Computed values

RuNi4Al5 (P4/mmm, no. 123) | PBEsol (remark: without LO-TO splitting) | top zone-centre optical mode: 383 1/cm
Hf2AlO (P63/mmc, no. 194) | PBEsol (remark: without LO-TO splitting) | top zone-centre optical mode: 473 1/cm
Nb2IrCu (P4/mmm, no. 123) | PBEsol (remark: without LO-TO splitting) | top zone-centre optical mode: 220 1/cm
HfTiIr2Au2Ga2 (P-4m2, no. 115) | PBEsol (remark: without LO-TO splitting) | top zone-centre optical mode: 265 1/cm